compound & space group & theory & result \\
\hline
TaFeP & Pnma & r2SCAN+rVV10 & elongation of the equilibrium shape 1.02; flatness of the equilibrium shape 1; share of the equilibrium shape on its main form of face 38 %; mean surface energy of the equilibrium shape 2.898 J/m²; formation energy of a 5 nm particle -0.482 eV per atom; sphericity of the equilibrium shape 0.95 \\
tetragonal SmCu2Si2 & I4/mmm & r²SCAN & elongation of the equilibrium shape 1; flatness of the equilibrium shape 1.194; share of the equilibrium shape on its main form of face 51 %; mean surface energy of the equilibrium shape 1.49 J/m²; formation energy of a 5 nm particle -0.454 eV per atom; sphericity of the equilibrium shape 0.94 \\
Y$_{3}$SbTe$_{2}$ & I4/mmm & r2SCAN+rVV10 & elongation of the equilibrium shape 1; flatness of the equilibrium shape 1.204; share of the equilibrium shape on its main form of face 62 %; mean surface energy of the equilibrium shape 0.58 J/m²; formation energy of a 5 nm particle -1.378 eV per atom \\
PbLa$_{4}$Se$_{3}$ & I4/mmm & r2SCAN+rVV10 & elongation of the equilibrium shape 1.05; flatness of the equilibrium shape 1; mean surface energy of the equilibrium shape 0.71 J/m²; formation energy of a 5 nm particle -1.719 eV per atom; share of the equilibrium shape on {001} 31.2 % \\
Zr$_{2}$Zn$_{2}$Al & Cmmm & r²SCAN & elongation of the equilibrium shape 1.09; flatness of the equilibrium shape 1.07; share of the equilibrium shape on its main form of face 40 %; mean surface energy of the equilibrium shape 1.724 J/m²; formation energy of a 5 nm particle -0.182 eV per atom; sphericity of the equilibrium shape 0.94 \\
TbNiSi$_{2}$ & Cmcm & r²SCAN & elongation of the equilibrium shape 1.14; flatness of the equilibrium shape 1.004; share of the equilibrium shape on its main form of face 47 %; mean surface energy of the equilibrium shape 1.54 J/m²; formation energy of a 5 nm particle -0.694 eV per atom; sphericity of the equilibrium shape 0.95 \\
Hf$_{3}$Zr$_{6}$N & Cmc2$_{1}$ & r²SCAN & elongation of the equilibrium shape 1.11; flatness of the equilibrium shape 1; mean surface energy of the equilibrium shape 1.90 J/m²; formation energy of a 5 nm particle -0.098 eV per atom; sphericity of the equilibrium shape 0.96 \\
Y2Au2Sn & P42/mnm & r2SCAN+rVV10 & elongation of the equilibrium shape 1.01; flatness of the equilibrium shape 1; share of the equilibrium shape on its main form of face 30 %; mean surface energy of the equilibrium shape 1.30 J/m²; formation energy of a 5 nm particle -0.697 eV per atom; sphericity of the equilibrium shape 0.97 \\
InZr$_{2}$S$_{4}$ & P2/m & r2SCAN+rVV10 & elongation of the equilibrium shape 1; flatness of the equilibrium shape 3.274; share of the equilibrium shape on its main form of face 59 %; mean surface energy of the equilibrium shape 0.33 J/m²; formation energy of a 5 nm particle -1.423 eV per atom; sphericity of the equilibrium shape 0.71 \\
In$_{4}$SbTe$_{3}$ & I4/mmm & r2SCAN+rVV10 & elongation of the equilibrium shape 1.02; flatness of the equilibrium shape 1; mean surface energy of the equilibrium shape 0.42 J/m²; formation energy of a 5 nm particle -0.229 eV per atom \\
chalcopyrite ZnSnAs$_{2}$ & - & r2SCAN+rVV10 & elongation of the equilibrium shape 1.08; flatness of the equilibrium shape 1; share of the equilibrium shape on its main form of face 32 %; mean surface energy of the equilibrium shape 0.837 J/m²; formation energy of a 5 nm particle -0.087 eV per atom; sphericity of the equilibrium shape 0.97 \\
RbPO$_{2}$NH & R$\bar{3}$ & r²SCAN & elongation of the equilibrium shape 1.01; flatness of the equilibrium shape 1; share of the equilibrium shape on its main form of face 54 %; mean surface energy of the equilibrium shape 0.30 J/m²; formation energy of a 5 nm particle -1.646 eV per atom; sphericity of the equilibrium shape 0.919 \\